Computed values

Within r2SCAN ΔSCF, C on Si's site next to interstitial F in diamond cubic Si (Fd-3m) (charge -1, atom: C with 4 Si at 1.97 to 2.07 Å and 1 F at 2.46 Å, part of the defect) (remark: such values missed their lab check; one k-point can split like atoms by about 0.3 eV) is found to have a C 1s core-level binding energy shift relative to substitutional C on the Si site in charge state 0 of -0.72 eV, an initial-state C 1s binding-energy shift with respect to the C_Si defect with charge 0 of -0.75 eV and a final-state relaxation contribution to the C 1s BE shift (reference: C on the Si sublattice at charge 0) of 0.03 eV.
Within PBEsol ΔSCF on HSE06 geometries, an O atom (bonded to 1 Si at 1.67 Å, 1 Hf at 2.01 Å and 1 Zr at 2.36 Å; at the SiO2/Hf0.5Zr0.5O2 interface nearest the channel's upper face) in a stack of Hf$_{0.5}$Zr$_{0.5}$O$_{2}$/SiO$_{2}$/(001) Si heterostructure (remark: atoms' shifts narrowly missed their lab check; one small model of the interface; a final state kept from drawing electrons into an empty level) is found to have an O 1s XPS chemical shift referenced to the mean line in the interior of the amorphous SiO$_{2}$ above the channel of -0.36 eV, an initial-state component of the O 1s binding-energy shift, referenced to the average peak position inside the a-SiO$_{2}$ on the channel's top surface of 0.37 eV and a final-state term of ΔBE(O 1s) vs. avg. BE inside a-SiO$_{2}$ on the channel's top side of -0.73 eV.